First-principles data

crystal  symmetry  functional  result  experiment
B4C  Cm, No. 8  HSE06  calculated direct gap Eg^dir 4.13 eV  B4C (rhombohedral, R-3m): band gap = 2.1 eV (298 K, listed as direct)
AgHgTeCl  Pbam, No. 55  r2SCAN+rVV10  shear modulus 5 GPa; Young's modulus 13 GPa  -
Sc2SbTe  P63/mmc, No. 194  r2SCAN  ratio of the two largest principal plasma energies (smaller/larger) 1; solar absorptivity of a planar surface 60 %; daylight transmittance at a film thickness of 10 nm 43 %; plasmonic figure of merit −ε′/ε″ at 633 nm 0.00; reflectance (633 nm) 34 %; difference in reflectivity between polarization directions at a wavelength of 633 nm 2 points  -
TbFe6Ge6  Immm, No. 71  r2SCAN  ρ_calc 8.32 g/cm3; energy above the convex hull of competing phases 3 meV per atom; electronic density of states at the Fermi level N(EF) 0.38 per eV per atom  -